First-principles data

Q: What does PBEsol on HSE06 geometries give for a nitrogen–nitrogen defect pair (Nᵢ–Nᵢ) in 4H-SiC (4H polytype, charge -1, spin 1/2, about C1 symmetry, nucleus: C with 4 Si at 1.82 to 1.94 Å, 2.36 Å from the atom with the most spin) (remark: this charge is never the stable one)?
A: The ¹³C isotropic hyperfine parameter a_iso is 46.3 MHz, the ¹³C anisotropic hyperfine parameter b (A∥ = a + 2b) is 6.00 MHz and the site spin magnetisation (Voronoi-cell integration) is 0.061 electrons.